First-principles data

[r2SCAN+rVV10] As₂Te₃ in #14, (021) slab: surface energy = 0.33 J/m2
[r2SCAN] Pt₂Sn in #139: bulk modulus = 170 GPa
[r2SCAN] Li₂Cu₂Si in #166: ratio of the second-greatest to the greatest of the three principal plasma energies = 1, share of sunlight that a flat surface absorbs = 34 %, transmittance of daylight through a film 10 nm thick = 51 %, plasmonic quality −ε1/ε2 at 633 nm = 0.89, reflectance at 633 nm = 60 %, contrast of the reflectance between polarisations at 633 nm = 12 points
[r2SCAN] La7Rh5 in C2/m: density = 7.43 g/cm³, energy above competing phases = 20 meV/atom, cohesive energy = 5.26 eV/atom, states at Fermi level = 0.62 per eV per atom
[r2SCAN+rVV10] LiSn₂Te₃ in #164: width of the clear window above the lowest plasmon = 0.00 eV, width of the hyperbolic range of photon energy = 0.00 eV, chroma C* = 3, lightness L* = 78, redness a* = -1, yellowness b* = 3
[r2SCANh] LN-type ZnTiO₃: formation energy = -2.67 eV/atom; vs observed: ZnTiO3 (R-3): formation enthalpy = -309.1 kcal/mol (298 K)
[r2SCAN] Th2Ir6B in Fm-3m: volume = 16.5 Å³/atom
[r2SCAN, with independent particles] 1T-TiTe₂: film's extinction coefficient k at 248 nm = 1.80, film's refractive index n at 248 nm = 1.52
[r2SCAN] PrNd₆Se₈ in #225: phonon-limited resistivity at 300 K = 43.2 μΩ cm
[r2SCAN] Pt₂MnAl in #139 (remark: the magnetic order is undecided): largest atomic moment = 4.02 μB, magnetisation = 0.00 T, size of the spin polarisation at Fermi level = 0.00 %, lead of parallel spins over the best other order = -2 meV per magnetic atom
[phonons alone in PBEsol, at 300 K] TiMoTc₂ in #225: mean free path of electrons at 300 K = 21.2 nm
[DD-RSH-CAM with spin-orbit coupling] Bi2WO6 in C2/m: calculated excess of the least direct gap over the band gap by DD-RSH-CAM = 0.18 eV